reaction RuO(dmbd)* → Ru(dmbd)* + O* on Ru(10-11), dmbd: 2,3-dimethylbutadiene / optB88-vdW//rev-vdW-DF2 (remark: the same calculation in rev-vdW-DF2 missed its lab check; the barrier may be far too high, as the path may not begin at the reactant's lowest pose) / activation barrier relative to the adsorbed reactant: 0.26 eV
detachment of CH2CHCH2 from surface-bound Co(CH2CHCH2), with both CH2CHCH2 and Co staying adsorbed, on Co/Si-terminated CoSi(100) / optB88-vdW//rev-vdW-DF2 (remark: the same calculation in rev-vdW-DF2 missed its lab check; DFT didn't follow the whole path) / activation barrier relative to the adsorbed reactant: 1.12 eV
the reaction H2* → 2 H* on Rh(211) precovered with 15.0 H per nm², 1.07 nm² cell / r2SCAN+rVV10//rev-vdW-DF2 (remark: the same calculation in rev-vdW-DF2 missed its lab check on clean surfaces' barriers; a pose with a barely broken bond is lower; an adsorbed state may be short-lived; only a state on top of the layer, and a chemisorbed one may have been missed; it may split as it lands; getting through the layer probably has a higher barrier; the slab's lower magnetic state isn't used; the top lies below the separated reactants or products) / activation barrier relative to the adsorbed reactant: -0.24 eV
COOH* → CO* + OH* on the Sc/Si-terminated ScSi(010) surface (lattice parameters c < a < b) / rev-vdW-DF2 (remark: this method missed its lab check; the program warned about an electronic state; the saddle is mainly another motion than the bond's breaking) / activation barrier relative to the adsorbed reactant: 0.33 eV
the reaction SiCl2I2* → SiCl2I* + I* on Si-terminated MnP-type RhSi(011) (axes b < a < c) / optB88-vdW//rev-vdW-DF2 (remark: the same calculation in rev-vdW-DF2 missed its lab check) / activation barrier relative to the adsorbed reactant: 0.13 eV / apparent activation barrier, referenced to the gas-phase reactant: -0.82 eV
reaction CO* → C* + O* on Si-terminated hexagonal MoSi2(10-11) / r2SCAN+rVV10//rev-vdW-DF2 (remark: the same calculation in rev-vdW-DF2 missed its lab check) / activation barrier relative to the adsorbed reactant: 1.08 eV / apparent activation barrier, referenced to the gas-phase reactant: -0.37 eV
the reaction cyclo[CCHCHCHCH]* → cyclo[CCCHCHCH]* + H* on Al-terminated θ-CuAl2(001) / r2SCAN+rVV10//rev-vdW-DF2 (remark: the same calculation in rev-vdW-DF2 missed its lab check; the surface itself rearranges) / activation barrier relative to the adsorbed reactant: 1.56 eV
Al(CH3)3(ads) → Al(CH3)2(ads) + CH3(ads) on Al3Ta(110) with Al termination / RPBE//rev-vdW-DF2 (remark: the saddle is mainly another motion than the bond's breaking) / activation barrier relative to the adsorbed reactant: 0.27 eV / apparent activation barrier, referenced to the gas-phase reactant: 0.01 eV